Computed values

| Formula | Space group | Case | Method | Formation energy [eV per atom] | experiment |
|---|---|---|---|---|---|
| Re3CN | R-3m | - | DFT (r2SCAN) | -0.08 | - |
| LiVO3 | P21 | - | DFT (r2SCAN) | -2.49 | - |
| zinc tin diarsenide (ZnSnAs2) | P-42c | - | r2SCAN+rVV10 | -0.25 | ZnSnAs2 (I-42d): formation enthalpy -0.152 eV/atom |
| Nb2ReRu | Fm-3m | - | DFT (r2SCAN) | -0.29 | - |
| V2CH | P3m1 | - | DFT (r2SCAN) | -0.51 | - |
| LiAg3 | P63/mmc | - | DFT (r2SCAN) | -0.11 | - |
| Li2Zr5N7 | C2/m | - | DFT (r2SCAN) | -1.73 | - |
| yttrium orthoborate (YBO3) | P212121 | - | HSE06+D3 | -3.29 | - |
| Pb4Lu2O7 | Aem2 | no spin | DFT (r2SCAN) | -2.20 | - |
| CoScTe | F-43m | - | r2SCAN+rVV10 | -0.78 | - |
| MgBeSiO4 | P21/c | no spin | DFT (r2SCAN) | -2.85 | - |
| WFe2Zn | Fm-3m | - | DFT (r2SCAN) | 0.12 | - |
| Ca5AsS4 | I4/m | - | r2SCAN+rVV10 | -2.12 | - |
| Ag2CrF6 | P321 | - | DFT (r2SCAN) | -2.11 | - |
| CaMgSnO4 | P21/c | - | DFT (r2SCAN) | -2.61 | - |
| MoBSe3 | P-3m1 | - | r2SCAN+rVV10 | -0.54 | - |
| Ca2Au5Zn5 | Pmmm | - | DFT (r2SCAN) | -0.49 | - |
| ScAl16N17 | Cmc21 | - | DFT (r2SCAN) | -1.64 | - |
| Re4Os2Ir | Cmcm | - | r2SCANh | -0.19 | - |
| Cu3TiO4 | P2/m | - | r2SCAN+U | -1.62 | - |
| CaScHf2Ni2CuSn2Sb2 | R3m | - | DFT (r2SCAN) | -0.78 | - |
| nickel(II) metavanadate (NiV2O6) | C2/m | - | r2SCAN+U | -2.10 | - |
| Li2Ti3Sb3 | P63/mcm | - | DFT (r2SCAN) | -0.51 | - |
| TiMnB4 | P6/mmm | - | DFT (r2SCAN) | -0.73 | - |
| zinc-blende AlAs | F-43m | - | hybrid DFT (HSE06) | -0.61 | formation enthalpy -0.6027 eV/atom (298.15 K) |
| Cs4Hg3Cd3Te6S2 | C2 | NM calculation | DFT (r2SCAN) | -0.79 | - |
| SrBi4Ta2O11Te | Pmc21 | - | revTPSS | -2.02 | - |
| W3MoAl4B4 | Pmm2 | - | DFT (r2SCAN) | -0.37 | - |
| AgSi2BP4 | I-42m | - | DFT (r2SCAN) | -0.17 | - |
| LiTi4Ru6SnSb3 | R3m | NM calculation | r2SCAN+rVV10 | -0.61 | - |
| Dy2Ni3P3O | P4/nmm | - | DFT (r2SCAN) | -1.56 | - |
| MgAl2SiAs4 | Pmn21 | - | DFT (r2SCAN) | -0.52 | - |